Computed values

crystal	symmetry	theory	bulk elastic modulus [GPa]
ZrIrCoAl	No. 216	hybrid DFT (HSE06)	182
CsKPdI₂Cl₂	No. 10	DFT (PBEsol)	11
Ba₂LaLuPd₄P₄	No. 12	MACE-MPA-0 (machine-learned potential)	80
Ca₃CuSn₂	No. 123	DFT (PBEsol)	43
Ca₂CuO₂I	No. 166	PET-OMAD-S+D3(BJ) (machine-learned potential)	60
NiAgIn	No. 216	DFT (PBEsol)	101
Pd₂Cu₂Zn	No. 139	PET-OMat-S (machine-learned potential)	145
Na2In2S3Te	C2	DFT (PBEsol)	25
LuCu₄Au	No. 216	DFT (PBEsol)	144
Sr5LaMg2Ag4	I4/mmm	DFT (r2SCAN)	29
Pt₂AgGa	No. 123	PET-OMAD-S (machine-learned potential)	178
HgZnSSe	No. 186	Stillinger-Weber (force field)	71
AlGaSi2O6	P31m	DFT (PBEsol)	144
CuNiSb	F-43m	hybrid DFT (HSE06)	121
tantalum diarsenide (TaAs₂)	No. 181	hybrid DFT (HSE06)	162
ZrTaW₂Si₂	No. 42	PET-OMat-S (machine-learned potential)	214